Simulation summary

Formula	Case	Theory	Remark	max. F depth relative to the highest host atom (positive below, negative above) [Å]	Minimum over time of the distance from the projectile to the nearest F atom [Å]	Minimum over time of the distance from the projectile to the nearest Si atom [Å]	Highest recoil energy among the slab's silicon atoms [eV]	Highest recoil energy among the slab's fluorine atoms [eV]
fluorine-terminated silicon (100) in the 2×1 reconstruction (one F at each end of every dimer)	one impact of a neutral 5 eV F atom, impinging normally, impact parameters 1.31 Å (Si, 2.5 Å below the top) and 0.63 Å (Si, 3.9 Å below the top), slab 0 K	r2SCAN molecular dynamics	one trajectory, not a mean	3.86	2.13	1.48	1.83	0.15